DFT results

Q: What does HISS give for V_N near the SiO2/Al0.25Ga0.75N interface on the polar faces of Al0.25Ga0.75N (0.7 Å into the Al0.25Ga0.75N from interface 2, the N face, (000-1), of Al0.25Ga0.75N against SiO2, total charge +1, reaction: among the atoms of the N vacancy + H2, a step that breaks Al-H, Ga-H, Ga-H and Si-H and forms Al-H, Ga-H, Ga-H and Si-H) (remark: one path at one site in one model; not checked against measurements)?
A: The energy of reaction (final minus initial state) is 0.00 eV.